Computed values

compound & space group & functional & result \\
\hline
CsBaSb & P63/mmc & r²SCAN+rVV10 & density 5.25 g/cm³; energy above competing phases -42 meV/atom; cohesive energy 2.95 eV/atom \\
Y2GeI2 & R-3m & r²SCAN+D4 & theoretical band gap 0.42 eV \\
Tl3Ag2Te6 & I4/mmm & PBEsol & density 7.92 g/cm³; states at Fermi level 0.39 per eV per atom \\
Ac2O2Te & Amm2 & r²SCAN+rVV10 & mean electron effective mass 1.44 m_e \\